Simulation summary

formula; space group; case; method; result
Sc3GaO; Pm-3m; -; MS2; density of states within about 0.4 eV of the Fermi level 0.647 states/eV per atom
AgAlSiS4; I-4, No. 82; under biaxial strain of +0.5% in the (001) plane; DFT-LDA; volume 20.6 Å³ per atom